Calculated properties

| Formula | Space group | Functional | Result |
|---|---|---|---|
| Tl2VCl4 | I4/mmm | r²SCAN+U+rVV10 | effective mass of electrons in the (001) plane 0.45 m_e; m$_e$* along c 22 m_e |
| CsBaTiF$_6$ | Imma, #74 | r²SCAN+U shifted to the HSE06 gap | long-wavelength refractive index 1.49; clamped-ion dielectric permittivity ε(∞) 2.23; real refractive index (589 nm) 1.50; birefringence in the long-wavelength limit 0.026; Δn(589 nm) 0.027; V-number 72 |
| Sc$_3$Zn$_4$Si$_2$ | P-62m, #189 | r²SCAN | NN Zn–Si separation 2.50 Å; nearest-neighbour Zn–Zn distance 2.57 Å; NN Sc–Zn separation 2.79 Å |
| LiAg$_2$AsO$_4$ | I-4, #82 | r²SCAN | Ag 4d orbital occupancy per atom 9.9; DOS-weighted average of E − E$_{VBM}$ over occupied Ag 4d states -1.65 eV; As 4s orbital occupancy per atom 0.5; DOS-weighted average of E − E$_{VBM}$ over occupied As 4s states -9.04 eV; As 4p orbital occupancy per atom 1.2; DOS-weighted average of E − E$_{VBM}$ over occupied As 4p states -5.57 eV |
| Ca$_2$In$_8$Bi | P4/mmm, #123 | r²SCAN | Ca 3d contribution to N(E$_F$) in states per eV per Ca atom 0.42; In 5s contribution to N(E$_F$) in states per eV per In atom 0.12; In 5p contribution to N(E$_F$) in states per eV per In atom 0.37; Bi 6s contribution to N(E$_F$) in states per eV per Bi atom 0.053; Bi 6p contribution to N(E$_F$) in states per eV per Bi atom 0.36 |
| C$_4$H$_{16}$Mn$_2$N$_2$O$_{14}$P$_2$ | P2$_1$/c, #14 | r²SCAN+U+rVV10 | m$_e$* 10.00 m_e |
| YScCS | R3m | r²SCAN | atomic volume 17.1 A^3/atom |
| C6H12N2S2 | P21/c | r²SCAN+rVV10 | electron effective mass m* along a direction tilted 4° from the reciprocal axis a* 1.2 m_e; electron m* (∥ b) 3.4 m_e; conduction-band effective mass at 4° from the c axis 11 m_e |
| C$_{16}$H$_{12}$Cu$_2$HgI$_4$N$_2$S | C2/c, #15 | r²SCAN+rVV10 | m$_e$* 0.67 m_e |
| Pd$_5$Au$_4$Al$_4$ | I4/m, #87 | r²SCAN | ⟨q$_{Bader}$⟩(Pd) -0.84 e; ⟨q$_{Bader}$⟩(Au) -0.92 e; ⟨q$_{Bader}$⟩(Al) 1.97 e |
| La$_3$Ru$_8$B$_6$ | Fmmm, #69 | r²SCAN | imaginary part of the interband dielectric function at 0.5 eV 87; imaginary part of the interband dielectric function at 0.75 eV 65; imaginary part of the interband dielectric function at 1 eV 53; imaginary part of the interband dielectric function at 1.25 eV 33; imaginary part of the interband dielectric function at 1.5 eV 19; imaginary part of the interband dielectric function at 2 eV 13 |
| Mg4Pt15Sn | P4/mmm | r²SCAN | imaginary part of the interband dielectric function at 0.5 eV 74; imaginary part of the interband dielectric function at 0.75 eV 45; imaginary part of the interband dielectric function at 1 eV 37; imaginary part of the interband dielectric function at 1.25 eV 33; imaginary part of the interband dielectric function at 1.5 eV 32; imaginary part of the interband dielectric function at 2 eV 28 |
| MgNb$_2$V$_2$O$_8$ | C2, #5 | r²SCAN+U | incompressibility 95 GPa |
| Zr$_4$CBi$_2$N | P-3m1, #164 | r²SCAN | ⟨q$_{Bader}$⟩(Zr) 1.56 e; ⟨q$_{Bader}$⟩(C) -2.24 e; ⟨q$_{Bader}$⟩(Bi) -1.00 e; ⟨q$_{Bader}$⟩(N) -1.98 e |
| ZnGa2Se4 | P-42m | r²SCAN | atomic volume 24.0 A^3/atom |
| SrPd$_2$Al$_3$ | Cmcm, #63 | r²SCAN | width of the hyperbolic frequency range 0.00 eV; absorptive part ε$_2$ of the interband dielectric function averaged from 800 to 2500 nm 33 |